Task: estimate the HSE result for monoclinic SnVTeS₂Se (Cm) (remark: doubtful: it includes the strain energy of another functional's geometry).
Answer: enthalpy of formation -0.54 eV atom⁻¹

Q: What does optB88-vdW give for orthorhombic barium zinc oxide BaZn₂O₃ (Immm)?
A: The calculated Eg (direct) is 2.006 eV.